With PET-OMat-S+D3(BJ) (machine-learned potential), we obtain for CdSSeZn [I212121, orthorhombic] an energy of mixing ΔE_mix (reference states: CdZnS2 and CdZnSe2, both in space group P-4m2) of 3.208 meV/atom.